triclinic C7H4N2F2 (space group No. 2) by r2SCAN+rVV10 -> first-neighbor distance r(C–H) 1.08 Å, first-neighbor distance r(C–N) 1.16 Å, first-neighbor distance r(C–F) 1.37 Å, closest C–C contact distance 1.39 Å
orthorhombic Y3ZrSb4 (space group No. 65) by r2SCAN+rVV10 -> first-neighbor distance r(Zr–Sb) 2.98 Å, first-neighbor distance r(Y–Sb) 3.04 Å
monoclinic PtF5 (space group No. 14) by r2SCAN+rVV10 -> first-neighbor distance r(Pt–F) 1.84 Å
tetragonal BaAgIn2Ge (space group No. 107) by r2SCAN -> first-neighbor distance r(Ag–Ge) 2.64 Å, first-neighbor distance r(Ag–In) 2.85 Å, first-neighbor distance r(Ba–Ge) 3.53 Å
tetragonal La5MgGa4 (space group No. 123) by r2SCAN -> first-neighbor distance r(La–Ga) 3.21 Å, first-neighbor distance r(La–Mg) 3.47 Å
LiLaTl2 (space group Fm-3m) by r2SCAN -> first-neighbor distance r(La–Tl) 3.27 Å, first-neighbor distance r(Li–Tl) 3.27 Å
triclinic C9H14F5PSe (space group No. 2) by r2SCAN+rVV10 -> first-neighbor distance r(C–H) 1.09 Å, closest C–C contact distance 1.34 Å, first-neighbor distance r(C–F) 1.34 Å, first-neighbor distance r(C–P) 1.84 Å, first-neighbor distance r(P–Se) 2.10 Å
tetragonal TaCu3Zn2 (space group No. 123) by r2SCAN -> first-neighbor distance r(Cu–Zn) 2.52 Å, first-neighbor distance r(Ta–Cu) 2.73 Å
ZrRh2Au (space group P4/mmm) by r2SCAN -> first-neighbor distance r(Rh–Au) 2.80 Å, first-neighbor distance r(Zr–Rh) 2.80 Å
monoclinic FeAl4 (space group No. 15) by r2SCAN -> first-neighbor distance r(Fe–Al) 2.31 Å
tetragonal MoPd2Cu (space group No. 123) by r2SCAN -> first-neighbor distance r(Pd–Cu) 2.64 Å, closest Mo–Mo contact distance 2.74 Å
monoclinic MnCu5Au6 (space group No. 10) by r2SCAN -> first-neighbor distance r(Cu–Au) 2.68 Å, first-neighbor distance r(Mn–Au) 2.72 Å